Computed values

compound  symmetry  case  functional  r2SCAN energy change on adsorption of CH4 without dissociation [eV]
CuLa3Ge3  Imm2, No. 44  (001) surface  r2SCAN  -0.09
Ba8Nb7O24  P3m1  (0001) surface  r2SCAN  -0.15
Nb5N6  P63/mcm, No. 193  (10-12) surface  r2SCAN  -0.20
Sn2CuCoZr2  I-42d, No. 122  (110) surface  r2SCAN  -0.32
HfSe2  Fd-3m, No. 227  (100) surface  r2SCAN  -0.14
Al3Ga2O8  C2/m, No. 12  (111) surface  r2SCAN  -0.11
InZn2AgPo4  I-42m, No. 121  (110) surface  r2SCAN  -0.08
Ti2NpO6  C2/m, No. 12  (20-1) surface  r2SCAN  -0.10